DFT results

Formula	Symmetry	Theory	Result
Ba₂Pt₄GaSn₃	P4̄m2, no. 115	r2SCAN	Ba 5p electron count per atom (filled states) 6.0; occupied Ba 5p band centre relative to EF -13.37 eV; Pt 5d electron count per atom (filled states) 9.2; occupied Pt 5d band centre relative to EF -3.22 eV; Ga 4s electron count per atom (filled states) 1.4; occupied Ga 4s band centre relative to EF -6.07 eV
K2UTe3O12	R-3m	r2SCAN	Te 5s electron count per atom (filled states) 0.8; occupied Te 5s band centre relative to EF -11.20 eV; Te 5p electron count per atom (filled states) 1.2; occupied Te 5p band centre relative to EF -7.88 eV; O 2p electron count per atom (filled states) 4.8; occupied O 2p band centre relative to EF -4.67 eV
C₁₃H₁₄N₂O₄	P2₁, no. 4	r2SCAN+rVV10	N 2p electron count per atom (filled states) 3.4; N 2p-band center vs. VBM (occupied states) -5.97 eV
C₁₇H₉Cl₂NO₃Pb	P1̄, no. 2	r2SCAN+rVV10	Cl 3p electron count per atom (filled states) 5.5; Cl 3p-band center vs. VBM (occupied states) -1.46 eV